When the reaction of adsorbed Si2H6 with adsorbed F to give adsorbed SiH3SiH2 and adsorbed HF on Ir(211) pre-covered with 12.8 F atoms per nm² (1.09 nm² cell) is calculated with r2SCAN+rVV10//rev-vdW-DF2 (remark: the same calculation in rev-vdW-DF2 missed its lab check on clean surfaces' barriers; the layer rearranges into a higher form than its reference, and a lower one may exist; an adsorbed state may be short-lived; an adsorbate has partly split; an earlier saddle may be higher; the top lies below the separated reactants or products), the reverse activation barrier from the separately adsorbed products is 2.26 eV.

We ran r2SCAN+rVV10//rev-vdW-DF2 on the reaction SiCl2* → SiCl* + Cl* on Si-terminated Mo3Si(110) precovered with 14.8 F per nm² (1.35 nm² cell) (remark: the same calculation in rev-vdW-DF2 missed its lab check on clean surfaces' barriers; the surface itself rearranges; the layer rearranges into a higher form than its reference, and a lower one may exist; the layer has a lower arrangement that the search missed; the barrier may be too high, as the path starts above the reactants' lowest state; counts from the reactant's rearranged layer; the top may be too high, as its layer is in a higher form than the reactant's; may include a further rebuilding of the surface; only an estimate, as no saddle converged) and found that its reverse activation barrier from the separately adsorbed products is 0.95 eV.

We ran optB88-vdW//rev-vdW-DF2 on Mo(PF3)6(ads) → Mo(PF3)5(ads) + PF3(ads) on N-covered Mo(110), initial N coverage 4.6 atoms nm⁻² (1.75 nm² cell) (remark: the same calculation in rev-vdW-DF2 missed its lab check on clean surfaces' barriers; the layer rearranges into a higher form than its reference, and a lower one may exist; an adsorbed state may be short-lived; the search may have missed a lower arrangement of the layer; only an estimate, as no saddle converged) and found that its reverse activation barrier from the separately adsorbed products is 3.84 eV.